r2SCAN predicts that monoclinic Sr2ZnMoO6 (P21/c) has a stiffness coefficient c11 of 242 GPa, a stiffness coefficient c12 of 94.0 GPa, a stiffness coefficient c13 of 129 GPa, a stiffness coefficient c22 of 232 GPa, a stiffness coefficient c23 of 106 GPa and a stiffness coefficient c33 of 211 GPa.